Computed values

formula; space group; case; method; remark; E_form [eV]
B6ScV2; P6/mmm; neutral B interstitial (B_i), 27-atom cell, chemical potentials of the pure elements; SevenNet-l3i5 (machine-learned potential); -; 2.0
HgMnSe2; P63/mmc; neutral Hg vacancy (VHg), 32-atom cell, chemical potentials of the pure elements; r2SCAN+rVV10; -; 0.3
HgSnSr; Cmc21; neutral C in an interstitial position (C_i), 24-atom cell, chemical potentials of the pure elements; PET-MAD-S 1.6 (machine-learned potential); doubtful: the cells may differ in a second way, such as a distortion that only some of them made, so their differences needn't come from the stated change; 3.4
AgBiCu2F8; I-4; neutral F vacancy (VF) (site 1 of 2), 24-atom cell, chemical potentials of the pure elements; r2SCAN+D3(BJ); -; 2.9
HSbS2; P-1; neutral Sb vacancy, 32-atom cell, from the pure elements; DFT-r2SCAN; doubtful: it includes the strain energy of another functional's geometry; 2.6
barium metatitanate; C2/m; neutral H in an interstitial position (H_i), 30-atom cell, chemical potentials of the pure elements; DFT-r2SCAN; -; 0.9
RuTiV2; F-43m; neutral vanadium-on-Ti antisite, 32-atom cell, chemical potentials of the pure elements; DFT-HSE06; doubtful: it includes the strain energy of another functional's geometry; -0.2
Ba3Sc2NbO9; P-3m1; neutral Ba vacancy (site 1 of 2), 30-atom cell, from the pure elements; AM05; doubtful: it includes the strain energy of another functional's geometry; 8.9
InGa2Al3P6; P3m1; neutral Ga vacancy (site 2 of 2), 48-atom cell, from the pure elements; MACE-MPA-0 (machine-learned potential); -; 3.1
strontium thioaluminate; Cccm; neutral O in an interstitial position (O_i), 28-atom cell, chemical potentials of the pure elements; SOGGA; doubtful: it includes the strain energy of another functional's geometry; -1.2
CoFe7; Pmmm; neutral Co vacancy (VCo), 32-site supercell, μ_Co at the Co-rich limit; r2SCAN+rVV10; doubtful: it includes the strain energy of another functional's geometry; 2.7
Au3Zn13; Amm2; neutral N in an interstitial position (N_i), 32-site supercell, μ_Zn at the Zn-rich limit; DFT-HSE06; doubtful: it includes the strain energy of another functional's geometry; 1.5
Cr4NiGaS8; F-43m; neutral Ni-on-Cr antisite, 28-atom cell, from the pure elements; MACE-MPA-0 (machine-learned potential); -; 1.1
SrMg4Ge3; P4/mmm; neutral Mg vacancy, 32-atom cell, from the pure elements; MACE-MPA-0 (machine-learned potential); -; 1.0
IrMn3; Pm-3m; neutral C in an interstitial position (C_i), 32-site supercell, μ_Mn at the Mn-rich limit; MACE-MPA-0 (machine-learned potential); -; 0.2
LaScNi2Ga2; P-3m1; neutral Ga-on-Sc antisite, 24-atom cell, from the pure elements; DFT-PBEsol; -; 1.1
Ga5YZn; P4/mmm; neutral Ga vacancy (VGa) (11-fold site), 28-atom cell, chemical potentials of the pure elements; r2SCAN+D3(BJ); -; 0.4
AsIn6P5; Pm; neutral As-on-P antisite (AsP) (site 3 of 5), 24-atom cell, chemical potentials of the pure elements; DFT-PBEsol; -; 0.1
AuCu2GaS4; I-42m; neutral S-on-Au antisite (SAu), 32-atom cell, chemical potentials of the pure elements; r2SCAN+SOC; doubtful: it includes the strain energy of another functional's geometry; 1.4
Cu2ZnAlTe4; I-42m; neutral Cu vacancy, 32-atom cell, from the pure elements; DFT-PBEsol; -; 0.8
CoIrW6; Pm-3; neutral Co vacancy (VCo), 32-atom cell, chemical potentials of the pure elements; DFT-PBEsol; -; 3.1
In3Rh7; P-1; neutral In vacancy (VIn) (next to 12 Rh), 30-site supercell, μ_In at the In-rich limit; PET-OMAD-S (machine-learned potential); -; 3.2
Co13Pd; Cm; neutral Co vacancy (VCo) (site 7 of 13), 42-site supercell, μ_Pd at the Pd-rich limit; DFT-r2SCAN; -; 1.8
Cd2HgTe5Zn2; Cm; neutral Zn vacancy (VZn) (site 1 of 2), 30-atom cell, chemical potentials of the pure elements; LAK; doubtful: it includes the strain energy of another functional's geometry; 2.4
La6Ge2Te3S; P-1; neutral La vacancy (next to 3 Ge and 3 Te), 36-atom cell, from the pure elements; SevenNet-l3i5 (machine-learned potential); -; 3.3
SScZr; P4/nmm; neutral Sc-on-Zr antisite (ScZr), 24-atom cell, chemical potentials of the pure elements; TM; doubtful: it includes the strain energy of another functional's geometry; -0.2
C4TaTi3; Pm-3m; neutral Ta vacancy (VTa), 32-atom cell, chemical potentials of the pure elements; DFT-PBEsol; -; 8.3
Sb2AsS2; -; neutral Sb vacancy (3-fold site) in a sheet, 30-atom cell, from the pure elements; DFT-HSE06; doubtful: it includes the strain energy of another functional's geometry; 2.3
barium yttrium oxide; Cmcm; neutral Y vacancy (VY), 28-atom cell, chemical potentials of the pure elements; DFT (LDA); doubtful: it includes the strain energy of another functional's geometry; 13.4
MnO8Rh2Te; P2/m; neutral O vacancy (VO) (next to 1 Mn, 1 Rh and 1 Te), 24-atom cell, chemical potentials of the pure elements; DFT-PBEsol; doubtful; 2.6
Ca3Pd2; R-3; neutral Ca-on-Pd antisite (CaPd), 30-site supercell, μ_Pd at the Pd-rich limit; r2SCAN+D3(BJ); doubtful: it includes the strain energy of another functional's geometry; 3.7
CuRu2Ti3; P4/mmm; neutral Ti-on-Ru antisite (TiRu), 24-atom cell, chemical potentials of the pure elements; DFT-PBEsol; -; 1.8